DFT results

| Formula | Space group | Case | Method | Remark | Result | experimental value |
|---|---|---|---|---|---|---|
| WAl2O6 | P312 | - | r2SCAN+rVV10 with independent particles and G0W0's gap, at long wavelengths | - | Δn(ω→0) in the IPA 0.085; static refractive index in the independent-particle approximation 2.11 | - |
| Q-phase NbNaO3 | - | - | r2SCAN, of the electrons alone, at long wavelengths | - | double refraction 0.116; refractive index n 2.241 | - |
| Sc2MgTe4 | R-3m | - | r2SCAN+rVV10 | - | mass density 5.12 g/cc; atomization energy per atom 4.16 eV per atom | - |
| LuCs2F5 | Amm2 | - | DFT (r2SCAN) | - | optical dielectric constant 2.30; lowest zone-centre optical mode frequency 40 1/cm; maximum phonon frequency ω_max at Γ (with NAC) 447 1/cm | - |
| WBe4O7 | F-43m | - | hybrid DFT (HSE06) | - | atomic volume 9.1 A^3/atom | - |
| CeNF | F-43m | - | DFT (r2SCAN) | - | net magnetic moment μ 0.00 μB per atom | - |
| Al3CuP2S2 | Pmn21 | temperature: 300 | DFT (r2SCAN) | - | largest principal value of the r2SCAN BTE lattice thermal conductivity tensor at room temperature 10.62 W/m-K; r2SCAN BTE phonon thermal conductivity κph in the direction of poorest heat conduction at room temperature 7.94 W/m-K; ratio of maximum to minimum directional lattice thermal conductivity at room temperature from the Boltzmann transport equation with the r2SCAN functional 1.34; average LTC at room temperature excluding isotope scattering, from r2SCAN Boltzmann transport calculations 9.15 W/m-K; mean fractional phonon linewidth at room temperature from r²SCAN Boltzmann transport calculations 1.4 %; Wigner coherence term as a fraction of the total lattice thermal conductivity at room temperature (r2SCAN, Boltzmann transport) 2 % | - |
| Ti2O6Te | P31m | - | DFT (r2SCAN) | - | calculated Kane energy EP of the lowest direct interband transition 0.24 eV | - |
| GeTe | Pnma | - | r2SCAN+rVV10 | - | mh* along the heaviest direction 1.05 m_0; vertical energy spacing from the valence band edge to the next band below 0.45 eV; minimum CB to CB+1 separation ΔE_min around the CBM 1.21 eV; smallest separation ΔE_min to the next band for near-edge hole states 0.24 eV; average in-plane me* 1.39 m_0 | GeTe (R3m): hole mass = 0.3 m_e (2e+20 carriers per cm³, density-of-states) |
| RhTi | P4/mmm | - | DFT (r2SCAN) | - | formation enthalpy -0.79 eV per atom | RhTi (phase not stated): formation enthalpy = -143 kJ/mol, or -0.741 eV/atom (calorimetry at 1400 K, high-temperature mixing calorimetry) |
| Rb2PdH2 | Fdd2 | - | DFT (r2SCAN) | - | net magnetic moment μ 0.00 μB per atom | - |
| Nb2B2O11C2 | Cm | - | r2SCAN+rVV10 | - | formation enthalpy -2.22 eV per atom | - |
| Pb2CsF5 | I4/mmm | - | r2SCAN+rVV10 | - | decomposition energy ΔEd (compound minus competing phases) 15 meV atom⁻¹ | - |
| Zr2Se3 | C2/c | - | DFT (r2SCAN) | - | atomic volume 23.1 A^3/atom | - |
| delafossite ScCuO2 | R-3m | - | DFT (r2SCAN) | without LO-TO splitting | maximum zone-center phonon frequency (no LO-TO splitting) 692 1/cm | - |
| AuBaH | P4/nmm | - | r2SCAN+rVV10 | - | frequency of the highest optical mode at q = 0 neglecting LO–TO splitting 843 1/cm; ν (strongest IR line) 843 1/cm; fraction of the total IR intensity in the strongest line 57 %; IR intensity of the strongest mode 3064 km/mol per formula unit; total IR intensity per unit volume 75.42 km/mol per Å³ | - |